Simulation summary

With HSE06+D3(BJ), we obtain for AlIn2N3 [Cmc21] (remark: doubtful: it includes the strain energy of another functional's geometry) a formation energy referenced to the P63mc phases of AlN and InN of 7.161 meV per atom.